1. Sn2GeSe3 in P-3m1, +1.5% shear strain between [11-20] and [0001]: DFT-PBE mean distance to the nearest neighbour 2.924 Å, shortest distance from Sn to its first shell of neighbours 2.989 Å, longest distance from Sn to its first shell of neighbours 3.030 Å
2. In2GaAs2Sb in P3m1, +1.8% shear strain between [1-100] and [0001]: DFT-PBEsol mean distance to the nearest neighbour 2.584 Å, shortest distance from As to its first shell of neighbours 2.469 Å, longest distance from As to its first shell of neighbours 2.639 Å
3. Co4HfZrSi4 in Cmmm, #65, +1.8% shear strain between [010] and [100]: DFT-PBEsol mean distance to the nearest neighbour 2.337 Å, shortest distance from Si to its first shell of neighbours 2.211 Å, longest distance from Si to its first shell of neighbours 2.332 Å
4. SnSSe, sheet, +3% biaxial strain in its plane: DFT-PBEsol mean distance to the nearest neighbour 2.649 Å, height between the outermost atoms 3.161 Å, shortest distance from Sn to its first shell of neighbours 2.610 Å, longest distance from Sn to its first shell of neighbours 2.720 Å
5. PbBr2 in Cmce, #64, +1% biaxial strain in the (001) plane, other dimensions held: rev-vdW-DF2 mean distance to the nearest neighbour 3.059 Å, shortest distance from Pb to its first shell of neighbours 3.059 Å, longest distance from Pb to its first shell of neighbours 3.069 Å
6. NbIrGe in Pnma, +1.5% biaxial strain in the (001) plane, other dimensions held: DFT-PBE mean distance to the nearest neighbour 2.570 Å, shortest distance from Ge to its first shell of neighbours 2.488 Å, longest distance from Ge to its first shell of neighbours 2.862 Å
7. FeO in Fm-3m, #225, +1% biaxial strain in the (001) plane, other dimensions held: DFT-PBEsol mean distance to the nearest neighbour 2.124 Å, shortest distance from O to its first shell of neighbours 2.124 Å, longest distance from O to its first shell of neighbours 2.146 Å
8. GaAlN2 in P3m1, #156, +2% biaxial strain in the (0001) plane, other dimensions held: DFT-PBE mean distance to the nearest neighbour 1.947 Å, shortest distance from Al to its first shell of neighbours 1.922 Å, longest distance from Al to its first shell of neighbours 1.955 Å
9. TiMoN in Imma, #74, +1% uniaxial strain along [010], other dimensions held: DFT-PBEsol mean distance to the nearest neighbour 2.023 Å, shortest distance from N to its first shell of neighbours 1.989 Å, longest distance from N to its first shell of neighbours 2.149 Å
10. Hf2SiN4 in Fd-3m, +3% biaxial strain in the (111) plane, other dimensions held: DFT-r2SCAN mean distance to the nearest neighbour 1.968 Å, shortest distance from Hf to its first shell of neighbours 2.215 Å, longest distance from Hf to its first shell of neighbours 2.218 Å
11. Se in P3121, #152, +2% biaxial strain in the (0001) plane, other dimensions held: PBE+D3(BJ) mean distance to the nearest neighbour 2.438 Å, shortest distance from Se to its first shell of neighbours 2.438 Å, longest distance from Se to its first shell of neighbours 2.438 Å
12. FeCo in Pm-3m, #221, on the lattice of TiCo: DFT-PBE mean distance to the nearest neighbour 2.582 Å, mean distance from the Fe site to its 8 nearest neighbours 2.582 Å
13. Pb6PAs3 in R-3m, #166, +1.5% biaxial strain in the (0001) plane, other dimensions held: DFT-PBEsol mean distance to the nearest neighbour 2.957 Å, shortest distance from As to its first shell of neighbours 3.004 Å, longest distance from As to its first shell of neighbours 3.025 Å
14. Sn2SSe3, ultrathin sheet, on the lattice of Mo2SSe3: DFT-PBEsol mean distance to the nearest neighbour 2.594 Å, height between the outermost atoms 6.412 Å, mean distance from the Sn site to its 6 nearest neighbours 2.680 Å
15. zinc-blende HgSe in F-43m, +2.4% biaxial strain in the (111) plane, other dimensions held: DFT-r2SCAN mean distance to the nearest neighbour 2.712 Å, shortest distance from Hg to its first shell of neighbours 2.712 Å, longest distance from Hg to its first shell of neighbours 2.724 Å
16. MgCd2S2Se in P3m1, #156, on the lattice of MgZn2S2Se: DFT-PBE mean distance to the nearest neighbour 2.412 Å, mean distance from the Cd site to its 4 nearest neighbours 2.460 Å